Computed values

SCAN+rVV10 run on MnIr₃Al₂(10-10) slab (space group P-3m1), d_slab = 14.7 Å finished: DOS near EF (about ±0.2 eV) = 0.367 states/eV per atom, spin polarization near the Fermi level = 33.13 %, maximum atom-resolved spin moment = 3.657 μ_B
HSEsol run on NiAuSnSb, (11-20)-oriented film, thickness: approx. 10 Å, indexing: ordered cell, substitution: In for outermost Sn finished: DOS near EF (about ±0.2 eV) = 0.378 states/eV per atom
AM05 run on PdAu2 (space group R-3m), (11-20) surface, 8.5 Å film finished: DOS near EF (about ±0.2 eV) = 0.517 states/eV per atom
DFT (r2SCAN) run on Ba₂In₃Bi₂ (space group C2/m) finished: DOS near EF (about ±0.2 eV) = 0.429 states/eV per atom
DFT-PBEsol run on IrNi₄(100) slab (space group I4/m), d_slab = 8.4 Å finished: DOS near EF (about ±0.2 eV) = 1.681 states/eV per atom, spin polarization near the Fermi level = -24.46 %, maximum atom-resolved spin moment = 0.708 μ_B
DFT-PBEsol run on BaMgGa3 (space group I-4m2), (100) surface, 6.8 Å film finished: DOS near EF (about ±0.2 eV) = 0.729 states/eV per atom
optB88-vdW run on La₂BiTe(11-20) slab (space group R-3m), d_slab = 4.6 Å finished: DOS near EF (about ±0.2 eV) = 0.791 states/eV per atom
DFT-PBEsol run on La₅Ag₃ (space group P4/mmm) finished: DOS near EF (about ±0.2 eV) = 1.186 states/eV per atom, G_VRH = 18.75 GPa, Young's modulus (Voigt–Reuss–Hill average) = 48.07 GPa, C11 = 59.49 GPa, C12 = 32.18 GPa, C13 = 28.32 GPa
PBEsol+SOC run on Co₃Si (space group I4/mcm) finished: DOS near EF (about ±0.2 eV) = 1.334 states/eV per atom, maximum atom-resolved spin moment = 0.669 μ_B, largest magnitude of the atomic orbital moment μL = 0.033 μ_B
hybrid DFT (HSE06) run on CaZnSn(110) slab (space group F-43m), d_slab = 4.7 Å (remark: doubtful) finished: DOS near EF (about ±0.2 eV) = 0.208 states/eV per atom
DFT (r2SCAN) run on ScZnSn (space group Pnma), (010) surface, 8.6 Å film finished: DOS near EF (about ±0.2 eV) = 0.578 states/eV per atom
DFT (r2SCAN) run on PtAgCu₂(100) slab (space group I4/mmm), d_slab = 4.0 Å finished: DOS near EF (about ±0.2 eV) = 0.378 states/eV per atom
hybrid DFT (HSE06) run on Ba₅Sr₄Mg(101) slab (space group P4/mmm), d_slab = 17.2 Å finished: DOS near EF (about ±0.2 eV) = 1.214 states/eV per atom
HISS run on Y5Ir4Ni (space group P4/mmm) finished: DOS near EF (about ±0.2 eV) = 0.236 states/eV per atom
DFT (LDA) run on Pd₄CuIn(010) slab (space group C2/m), d_slab = 7.6 Å (remark: doubtful) finished: DOS near EF (about ±0.2 eV) = 0.628 states/eV per atom
DFT-PBEsol run on Zr₂Co₂Sn(100) slab (space group Cmmm), d_slab = 5.8 Å finished: DOS near EF (about ±0.2 eV) = 0.927 states/eV per atom